First-principles data

Ta₂HfO₄N₂ in C2/c, #15 by PBE -> net moment 0.0 μB per atom
SnF3 in Fm-3m by r2SCAN -> net moment 0.0 μB per atom
Na2SnSiO5 in P4/nmm by r2SCAN -> net moment 0.0 μB per atom
AgMgYP₂ in P3m1, #156 by r2SCAN+rVV10 -> net moment 0.0 μB per atom
MnNa₂F₄ in P4₁22, #91 by r2SCAN (remark: the magnetic order is undecided) -> net moment 0.7 μB per atom
Tl2SnTe5 in I4/mcm by r2SCAN+rVV10 -> net moment 0.0 μB per atom
TiOSe in R3̄m, #166 by r2SCAN -> net moment 0.0 μB per atom
Fe₄TaMg in F4̄3m, #216 by r2SCAN -> net moment 1.2 μB per atom
WZnN₂ in P6₃/mmc, #194 by r2SCAN -> net moment 0.0 μB per atom
Rb2Te in P63/mmc by r2SCAN+rVV10 -> net moment 0.0 μB per atom
PbPt₂Gd in P6₃/mmc, #194 by r2SCAN (remark: the magnetic order is undecided) -> net moment 1.8 μB per atom
Tl4NiOF4 in P4/nmm by r2SCAN+U -> net moment 0.0 μB per atom
Pd₃Co₅Mn₈ in Pm3̄m, #221 by r2SCAN (remark: the magnetic order is undecided) -> net moment 2.3 μB per atom
ordered Cs₀.₈K₀.₂Au in R3̄m, #166 by PBE -> net moment 0.0 μB per atom
chalcopyrite magnesium silicon arsenide by r2SCAN+rVV10 -> net moment 0.0 μB per atom
Tl₃SeF in P2₁/m, #11 by r2SCAN -> net moment 0.0 μB per atom
MnLa₂N₃ in Immm, #71 by r2SCAN -> net moment 0.0 μB per atom
Bi₆Cd₄Mg₅ in C2/m, #12 by r2SCAN -> net moment 0.0 μB per atom
α-cristobalite silicon(IV) oxide by r2SCAN -> net moment 0.0 μB per atom
ThBiRaFrO₆ in P4₂/mmc, #131 by r2SCAN -> net moment 0.0 μB per atom
calcium silicon nitride (CaSiN₂) in I4̄2d, #122 by r2SCANh -> net moment 0.0 μB per atom
Tl₂CuTm₅ in I4/mcm, #140 by r2SCAN (remark: 4f moments left out; the magnetic order is undecided) -> net moment 0.1 μB per atom
Fe3Cr5S12 in P-3 by r2SCAN -> net moment 0.2 μB per atom
KGeTaO₅ in Pna2₁, #33 by HSEsol -> net moment 0.0 μB per atom